Simulation summary

Calculations on the reaction N-Ti(NH2)2(NMe2)* + NH3 → N-Ti(NH2)3* + HNMe2 (co-reactant's ligand exchange; following N-H* + Ti(NMe2)4 → N-Ti(NMe2)3* + HNMe2 and then N-Ti(NMe2)3* + NH3 → N-Ti(NH2)(NMe2)2* + HNMe2 and then N-Ti(NH2)(NMe2)2* + NH3 → N-Ti(NH2)2(NMe2)* + HNMe2; the grafted Ti is bonded to one NH of the surface) on β-Si3N4(0001) with 6.0 NH2 and 6.0 NH per nm² (1.50 nm² cell) with r2SCAN+rVV10 yield a newly formed Ti–N bond distance in the final state of 1.91 Å.

With r2SCAN+rVV10, we obtain for the reaction N-H* + TiBr4 → N-TiBr3* + HBr (first ligand exchange) on TiN(111) with a full monolayer of NH in the next-layer N positions (0.93 nm² cell) a new Ti-N bond length in the product of 2.11 Å.